DFT results

pristine RuAl (110) facet, surface Ru atom (bonded to 6 Al and 4 Ru, and to I of the adsorbate; level with the adsorbate-free surface's top heavy atom; one of 4 alike) beside intact adsorbed TiI4, coverage 1.00 × 10¹⁴ cm⁻² | r²SCAN ΔSCF on r²SCAN+rVV10 geometries (remark: its lab check passed, but had no case like this; partly dissociated, with a bond stretched by over 18%; at best metastable, as a reacted form is lower) | Ru 3d5/2 binding energy shift relative to the substrate peak: 0.02 eV | initial-state component of the Ru 3d5/2 binding energy shift with respect to the substrate line: 0.05 eV | relaxation contribution to the Ru 3d5/2 chemical shift with respect to the substrate peak: -0.03 eV